Computed values

crystal & system & functional & remark & result \\
\hline
H-passivated 4H-SiC(11$\bar{2}$0) & reaction SiHCl(g) + H* → SiH2Cl* (insertion in a surface bond) at a surface Si atom, cell cross-section 1.07 nm² parallel to the surface & r2SCAN+rVV10 & not checked against measurements & ΔE‡ (from the adsorbed state) 0.29 eV; TS energy vs. separated reactants -0.54 eV; barrier for the reverse reaction 1.63 eV \\
Si(100)(2×1) with two Cl atoms per dimer (one on each Si) & etch step (*Si)2(*SiCl)SiCl + MeOH(g) → (*Si)2(*SiCl)Si(OCH3) + HCl(g) (MeOH replacing Cl), computational cell spanning 1.18 nm² in the surface plane & HSE06-D3(BJ)//r2SCAN+rVV10 with a ωB97M-V cluster correction & r2SCAN+rVV10 missed its lab check on barriers & barrier height ΔE‡ above the adsorbed pre-reaction complex 0.57 eV; E$_{TS}$ (relative to separated reactants) 0.40 eV; ΔE‡_rev (adsorbed products → TS) 0.26 eV; overall energy barrier (largest increase from any state to a subsequent one, including desorption) 0.57 eV \\
amorphous Si$_{3}$N$_{4}$ film surface with NH$_{2}$ and NH site densities of 4.3 and 4.3 nm⁻², respectively & reaction NH2* + triazole → C2H2N3* + NH3 (triazole = 1,2,4-triazole), cell footprint 1.16 nm² & optB88-vdW//r2SCAN+rVV10 & r2SCAN+rVV10 missed its lab check on barriers; a lower path may exist; its edge-sharing tetrahedra may be unusually reactive; one patch of a glass that a learned potential made; the slab has a lower form & barrier height measured from the adsorbed state 1.35 eV; apparent activation energy relative to the separated reactants 0.21 eV \\
methylated amorphous SiO2 (a model of SiOCH), with 2.8 Si-CH3 and 1.4 OH per nm² & reaction O-H* + Hf(MeCp)2Me2 → O-Hf(MeCp)Me2* + MeCpH (Hf(MeCp)2Me2 = dimethylbis(methylcyclopentadienyl)hafnium), 1.45 nm² cell & r2SCAN+rVV10 & this method missed its lab check on barriers; one patch of a glass that a learned potential made; the slab may have a lower form & barrier height measured from the adsorbed state 1.28 eV; apparent activation energy relative to the separated reactants 0.47 eV \\
otherwise adsorbate-free Ge(001)-(2×1) & reaction Cl* + H* → HCl(g) (recombinative desorption) at neighbouring atoms of two dimers in one row (Ge-Cl and Sn-H), cell cross-section 2.56 nm² parallel to the surface & RPBE//r2SCAN+rVV10 & r2SCAN+rVV10 missed its lab check on barriers & barrier height 0.96 eV; ΔE‡_rev (adsorbed products) 0.21 eV; overall energy barrier including desorption (largest rise from any state to a later one) 0.96 eV \\
amorphous Ta2O5 with 4.7 OH per nm² & reaction O-H* + Si(nPr)(OMe)3 → O-Si(nPr)(OMe)2* + MeOH (Si(nPr)(OMe)3 = trimethoxy(propyl)silane), 1.27 nm² cell & ωB97M-V//r2SCAN+rVV10 & r2SCAN+rVV10 missed its lab check on barriers; one patch of a glass that a learned potential made; the saddle may be that of another motion; the slab has a lower form & barrier height measured from the adsorbed state 1.33 eV; apparent activation energy relative to the separated reactants -0.41 eV \\
otherwise unpassivated GaN(10$\bar{1}$0) surface & reaction CH3* + H* → CH4(g) (recombinative desorption) at two bonded surface atoms (Ga-CH3 and N-H), cell cross-section 1.32 nm² parallel to the surface & HSE06-D3(BJ)//r2SCAN+rVV10 & r2SCAN+rVV10 missed its lab check on barriers & barrier height 2.45 eV; ΔE‡_rev (adsorbed products) 1.00 eV \\
unpassivated a-HfO$_{2}$ slab without adsorbates & reaction HfCl4 → HfCl3* + Cl*, cell footprint 1.19 nm² & ωB97M-V//r2SCAN+rVV10 & r2SCAN+rVV10 missed its lab check on barriers; an unconfirmed saddle; one patch of a glass that a learned potential made; other bonds change too; the adsorbed molecule has a nearly broken bond & barrier height measured from the adsorbed state 0.03 eV \\
bare TiN(100) slab & reaction AlMe2(OiPr) → C5H12AlO* + H* (by C-H scission, on the surface's metal atoms; AlMe2(OiPr) = isopropoxodimethylaluminium), cell footprint 1.16 nm² & optB88-vdW//r2SCAN+rVV10 & r2SCAN+rVV10 missed its lab check on barriers & barrier height measured from the adsorbed state 1.93 eV; apparent activation energy relative to the separated reactants -0.72 eV \\
H-covered AlN(000-1) & reaction SiH4(g) + H* → SiH3* + H2(g) (exchange with a surface group; the molecule's H atom bonds to the surface group's H atom, and the rest of the molecule stays on the surface) at a surface N atom, H on three top atoms in four, 1.00 nm² cell & HSE06-D3(BJ)//r2SCAN+rVV10 & not checked against measurements & ΔE‡ (from the adsorbed state) 0.69 eV; TS energy vs. separated reactants 0.18 eV; ΔE‡_rev (adsorbed products) 0.70 eV; overall energy barrier including desorption (largest rise from any state to a later one) 0.69 eV \\
(0001) surface of wurtzite CoO bearing 5.7 bridging OH groups per square nanometre, representing cobalt native oxide & reaction O-H* + hexyne → O-(hexyne·H)* (hexyne = 3-hexyne), cell footprint 1.40 nm² & HSE06-D3(BJ)//r2SCAN+rVV10 & r2SCAN+rVV10 missed its lab check on barriers; a lower path may exist & barrier height measured from the adsorbed state 2.30 eV; apparent activation energy relative to the separated reactants 1.60 eV \\
amorphous Hf2Si2O5N2 & reaction Si-O + HF → Si-F + H-O of one molecule with one Si-O bond, at the bond with the lowest transition state found & PBE0-D3(BJ) on r2SCAN+rVV10 geometries & barely checked against measurements; a learned potential made the glass; probably about 0.2 eV too low, to judge by coupled cluster on molecules; the search is unsure in glasses with a metal; the molecule may have easier ways to react; the attacked bond doesn't fully break; includes the molecule's move from another atom, where it may react more easily & E$_{TS}$ − E(lowest state of the molecule beside the bond) 0.07 eV \\
2×1-reconstructed Si$_{0.5}$Ge$_{0.5}$(100) surface, one Cl per dimer atom & etch step (*Ge)GeCl3 + Cl(g) → *Ge• + GeCl4(g) (Cl• breaking the last Ge-Ge back bond; once the site has reacted with 2 Cl2), initial coordination shell of one Ge at the site: 3 Cl at 2.17, 2.17 and 2.18 Å, 1 Ge at 2.57 Å, supercell area 1.22 nm² & rev-vdW-DF2//r2SCAN+rVV10 & r2SCAN+rVV10 missed its lab check on barriers; a lower path may exist; includes the strain of a crowded layer; one random arrangement of the alloy; semilocal DFT tends to lower or remove radicals' barriers & barrier height measured from the adsorbed state 0.24 eV; barrier for the reverse step, starting from the adsorbed products 3.28 eV; overall barrier including desorption (largest rise from any state to a later one) 0.33 eV \\
H-covered diamond(111) & reaction CH3(g) + H* → CH4(g) (abstraction by a radical) at a surface C atom, cell cross-section 0.88 nm² parallel to the surface & ωB97M-V//r2SCAN+rVV10 with a CCSD(T) cluster correction & r2SCAN+rVV10 missed its lab check on barriers & ΔE‡ (from the adsorbed state) 0.55 eV; TS energy vs. separated reactants 0.42 eV; ΔE‡_rev (adsorbed products) 0.74 eV; overall energy barrier including desorption (largest rise from any state to a later one) 0.55 eV \\
amorphous MoO$_{3}$ with 4.1 OH/nm² (model of the native oxide on Mo) & reaction Hacac → acac* + H* (by O-H scission; Hacac = acetylacetone (enol)), cell footprint 1.46 nm² & r2SCAN+rVV10 & this method missed its lab check on barriers; a structure isn't fully relaxed; one patch of a glass that a learned potential made & barrier height measured from the adsorbed state 0.58 eV \\
bare Mo(110) & reaction MoO2Cl2 → MoO2Cl2* (between the inhibitors) at a full inhibitor layer of butylamine (bound by BuNH2 → C4H10N* + ½ H2; 5.9 per nm²), less one molecule per cell,, 1.54 nm² cell & r2SCAN+rVV10 & not checked against measurements; the adsorbed precursor is ionized, so this holds only at about one per cell; the inhibitors move aside, over an unknown barrier; the top may be a constrained point on the way into the layer & barrier height measured from the adsorbed state 1.11 eV \\
hydroxylated rutile SnO$_{2}$(110) at terminal and bridging OH coverages of 4.7 and 4.7 per nm² & reaction O-H* + InEt3 → O-InEt2* + C2H6 (first ligand exchange), cell cross-section 1.29 nm² parallel to the surface & HSE06-D3(BJ)//r2SCAN+rVV10 & r2SCAN+rVV10 missed its lab check on barriers; a lower path may exist; other bonds change too; sensitive to the slab's thickness & ΔE‡ (from the adsorbed state) 0.24 eV; TS energy vs. separated reactants -0.82 eV; ΔE‡_rev (adsorbed products) 1.67 eV; overall energy barrier including desorption (largest rise from any state to a later one) 0.29 eV \\
clean (001) surface of C54-TiSi$_{2}$ & reaction Mo(NtBu)2(NMe2)2 → Mo(NtBu)(NMe2)2* + NtBu* (Mo(NtBu)2(NMe2)2 = bis(tert-butylimido)bis(dimethylamido)molybdenum), cell footprint 1.57 nm² & rev-vdW-DF2//r2SCAN+rVV10 & r2SCAN+rVV10 missed its lab check on barriers; a lower path may exist; includes a rearrangement of the surface; other bonds change too; the adsorbed molecule has a nearly broken bond; the slab has a lower form & barrier height measured from the adsorbed state 0.20 eV \\
bare GaAs(110) & reaction Sn (adatom) + Ga (top layer) → Sn (top layer) + Ga (adatom) (an adatom's exchange into the top layer), cell cross-section 1.35 nm² parallel to the surface & rev-vdW-DF2//r2SCAN+rVV10 & not checked against measurements & barrier height 0.99 eV; barrier for the reverse reaction 1.13 eV \\
H-terminated Ge(111) & reaction SiH2Cl2(g) + H* → SiH2Cl* + HCl(g) (exchange with a surface group; the two bonds swap partners) at a surface Ge atom, cell cross-section 1.25 nm² parallel to the surface & r2SCAN+rVV10 & not checked against measurements & ΔE‡ (from the adsorbed state) 1.91 eV; TS energy vs. separated reactants 1.70 eV; ΔE‡_rev (adsorbed products) 1.38 eV; overall energy barrier including desorption (largest rise from any state to a later one) 1.91 eV \\
fluorinated wurtzite ZnO(10-10), with 11.9 F per nm² & ligand transfer F* + Zn(CH3)2 → CH3* + ZnF(CH3), which hands CH3 to a top Zn atom (originally bonded to 4 F and 1 O), 1.34 nm² cell & RPBE//r2SCAN+rVV10 & r2SCAN+rVV10 missed its lab check on barriers; other bonds change too; the surface is metastable, as it has a lower form & forward barrier measured from an intermediate 0.44 eV; E$_{TS}$ relative to the separated reactants 0.88 eV; reverse barrier from an intermediate 0.51 eV; overall barrier including desorption (largest rise from any state to a later one) 0.88 eV \\
amorphous Al2O3 with 7.2 OH per nm² & reaction pyrrole → NC4H4* + H* (by N-H scission), 1.11 nm² cell & r2SCAN+rVV10 & this method missed its lab check on barriers; includes a surface proton's move; one patch of a glass that a learned potential made; the slab has a lower form & barrier height measured from the adsorbed state 1.27 eV \\
amorphous WO3 with 4.1 OH per nm² (a model of tungsten's native oxide) & reaction C2H5O* → C2H4 + O* + H* at a full inhibitor layer of ethanol (bound by EtOH + OH* → C2H5O* + H2O; 3.4 per nm²), 1.46 nm² cell & optB88-vdW//r2SCAN+rVV10 & r2SCAN+rVV10 missed its lab check on layers' densities and losses; a lower path may exist; may be too low, as electrons probably enter the slab's coarsely sampled conduction band; one patch of a glass that a learned potential made & activation energy E$_{a}$ 1.68 eV \\
bare Cu(100) & reaction Hf(NEtMe)4 → Hf(NEtMe)3* + NEtMe* (Hf(NEtMe)4 = tetrakis(ethylmethylamido)hafnium), 1.01 nm² cell & optB88-vdW//r2SCAN+rVV10 & r2SCAN+rVV10 missed its lab check on barriers; crowded by its periodic images & barrier height measured from the adsorbed state 0.53 eV; apparent activation energy relative to the separated reactants -1.29 eV \\